First-principles data

At the r2SCAN+rVV10 level, the reaction Si-O + HF → Si-F + H-O of one molecule with one Si-O bond in borophosphosilicate glass with three B and two P to 14 Si (modelled as Si28B6P4O75) (at one 1.61 Å bond picked as typical, with the attacked Si bonded to 4 O, and the leaving O to 2 Si at an angle of 150° to the bond) (remark: this method missed its lab check on reaction energies; the glass is a bond-switching model) shows an energy change on reaction, starting from the free gas and the gas-free glass (negative when favoured) of 0.02 eV.